Calculations on La₂Pd₄In₃ (Cmce, orthorhombic) with r2SCAN yield a states at the Fermi level per eV per atom of its element (La 5d) of 0.87, a states at the Fermi level per eV per atom of its element (La 4f) of 0.10, a states at the Fermi level per eV per atom of its element (Pd 4d) of 0.28, a states at the Fermi level per eV per atom of its element (In 5s) of 0.060 and a states at the Fermi level per eV per atom of its element (In 5p) of 0.62.
With r2SCAN, we obtain for Ta₆Mn₅Fe (Immm, orthorhombic) a states at the Fermi level per eV per atom of its element (Ta 5d) of 0.33, a states at the Fermi level per eV per atom of its element (Mn 3d) of 0.31 and a states at the Fermi level per eV per atom of its element (Fe 3d) of 1.10.